[r2SCAN+rVV10] ordered Rb0.5K0.5Au2As in I-4: energy above hull = 108 meV/atom, cohesive energy = 3.16 eV/atom, density = 6.96 g/cm³, formation energy with spin-orbit coupling = -0.257 eV/atom